Compound; Space group; Theory; Remark; ω_max(Γ) [cm^-1]
CdZn2Te3; I-4m2, no. 119; DFT (PBEsol); without LO-TO splitting; 185